DFT results

crystal, space group, system, method, electron affinity χ [eV]
monoclinic ScAlO3 (scandium orthoaluminate), P21/m, "(010) facet, 11.3 Å film", DFT (r2SCAN), 1.44
monoclinic CaYO2Cl, C2/m, "(010) facet, 3.9 Å film", hybrid DFT (HSE06), 1.63
tetragonal Ca2PdH4, I4/mmm, "(100) facet, 7.0 Å film", DFT (r2SCAN), 3.12
cubic SnPo, F-43m, "(110) facet, 7.6 Å film", hybrid DFT (HSE06), 3.87
trigonal Ga2BP3, P3m1, "(11-20) facet, 3.6 Å film", hybrid DFT (HSE06), 3.65
Ba2NbN3, C2/c, "(001) surface, 19.7 Å film", r2SCAN+D3(BJ), 1.54
trigonal Ga3BN3P, P3m1, "(11-20) facet, 6.4 Å film", HISS, 3.30
Sb2S3 (antimony(III) sulfide), -, freestanding sheet, DFT (r2SCAN), 4.08